{"formula": "AlN", "case": "substitutional Hf on the Al site next to substitutional Si on the Al site, q = 0, point group C1", "xc": "RPBE at r²SCAN's lattice", "mean distance from Si to 3 N neighbours (for the defect's Si) [Å]": 1.833}